Calculations on a neutral vacancy on the Ba sublattice (V_Ba) in Ba2CdTeO6 [Fm-3m, cubic] (30-atom simulation cell) with DFT-PBEsol yield a total spin magnetic moment of the cell of 2 Bohr magnetons and a maximum local spin moment of 0.138 Bohr magnetons. With DFT-r2SCAN, we obtain for a neutral vacancy on the Al sublattice (V_Al) in LuAlSi [Cmcm, orthorhombic] (36-atom simulation cell) an electronic DOS in a window of about ±0.4 eV centered on the Fermi energy of 0.309 states/eV per atom. Calculations on the (110) surface of MgHfIr2 [P4/mmm] (4.5 Å film) with DFT-r2SCAN yield a calculated energy band gap of 0.00 eV. Calculations on C at the As position (C_As) (site 1 of 4) in Ga2AlBAs4 [Cm, monoclinic] (1 of 36 replaced) with DFT-HSE06 (remark: doubtful: it includes the strain energy of another functional's geometry) yield a substitution energy of 2.05 eV. Calculations on Sn at the Al position (Sn_Al) in Pd3Al [I4/mcm, tetragonal] (1 of 8 replaced) with DFT-PBEsol yield a substitution energy of 0.67 eV. Calculations on the (101) surface of V3Mn2Fe [P4/mmm] (10.8 Å film) with DFT-r2SCAN (remark: doubtful) yield a work function of 3.71 eV. With TASK, we obtain for Na2CdSiSeS3 [Cm, monoclinic] a directional harmonic mean hole mass ⟨1/mh*⟩⁻¹ of 1.103 m₀. Calculations on AgCu8 (0001) [R-3, rhombohedral] (slab thickness = 18.8 Å) with DFT-HSE06 (remark: doubtful: it includes the strain energy of another functional's geometry) yield a surface formation energy of 1.32 J m-2. With DFT-r2SCAN, we obtain for RbAu3Si (11-20) [R3m, rhombohedral] (slab thickness = 10.2 Å) (remark: doubtful: the gap is so narrow that the bands may be crossed or inverted) a calculated minimum direct energy gap of 0.199 eV. With DFT-r2SCAN, we obtain for In4NP2As [Pm, monoclinic] an a of 7.012 Å, a b of 4.047 Å and a unit cell dimension c of 7.039 Å. With r²SCAN+D3(BJ)-ATM, we obtain for Sc3IrO (10-10) [R-3c, rhombohedral] (slab thickness = 5.3 Å) a work function of 3.11 eV. With DFT-HSE06, we obtain for Hf5C4N (010) [Immm, orthorhombic] (slab thickness = 6.9 Å) (remark: doubtful: it includes the strain energy of another functional's geometry) a surface formation energy of 1.85 J m-2.